crystal & system & theory & remark & result \\
\hline
a-InZnO (In:Zn = 1:5) & 11 non-hydroxyl O atoms (those within 4 Å of the defect) at interstitial H (charge +1; as a hydroxyl; nearest metals Zn at 2.4 Å, Zn at 2.5 Å, Zn at 2.5 Å, Zn at 2.6 Å and In at 2.7 Å) & r2SCAN meta-GGA & not checked against measurements; a learned potential made the glass; without the cell's charged background, about 0.2 eV higher per unit of positive charge & average initial-state O 1s core-level binding energy shift relative to the same atoms in the defect-free structure -0.08 eV \\
(101) face of α-cristobalite (SiO2) bearing 4.9 single silanols (≡Si–OH) per square nanometre & reaction O-H* + AsCl3 → O-AsCl2* + HCl (first ligand exchange), periodic cell with a 1.63 nm² cross section & r2SCAN+rVV10 & - & energy of the slab's highest occupied state with respect to vacuum prior to reaction -8.31 eV; E_LUMO of the slab vs. vacuum (before the step) -1.59 eV; transition-state shift in the cell's outward dipole with respect to the surface before the reaction step 0.05 e Å \\
amorphous In-Ga-Zn oxide (In:Ga:Zn = 1:2:1) & O atom (bonded to 2 In and 1 Ga at 1.85 to 2.09 Å), defect-free, quenched sample 5 & r2SCAN with semicore states & such values missed their lab check; a learned potential made the glass & electric quadrupole coupling constant C_Q of the O-17 nucleus 4.27 MHz \\
fluorinated β-Ga2O3(010) with 11.6 F/nm² & ligand transfer F* + SiCl4 → Cl* + SiFCl3, which hands Cl to a top Ga atom (originally bonded to 3 F and 2 O), lateral cell area of 1.37 nm² & HSE06-D3(BJ)//r2SCAN+rVV10 & not checked against measurements; the ligand ends on another atom; the surface is metastable, as it has a lower form & E(separated products) − E(most strongly bound state found) 0.71 eV \\